With rVV10, we obtain for a nanosheet of palladium bromide (PdBr$_3$) in #12 (1 monolayer) a ΔE$_f$ of -0.4 eV/atom.